Simulation summary

An O atom (bonded to 1 Ga and 2 Zn; to 1 In, 1 Ga and 2 Zn without the defect; 2.99 Å from the defect) at an O vacancy holding one H (charge +1; as H on metal; the missing O was bonded to 3 In and 1 Zn; nearest metals In at 1.8 Å, Zn at 2.0 Å, In at 2.2 Å, Ga at 3.5 Å and Zn at 3.7 Å) in amorphous In-Ga-Zn-O (In:Ga:Zn = 2:1:2) was studied in HSE06 on r2SCAN geometries (remark: such values missed their lab check; a learned potential made the glass; includes a lasting rearrangement of the glass; the sign means little, as η is near 1), where its ¹⁷O NMR quadrupolar coupling parameter C_Q equals -2.40 MHz.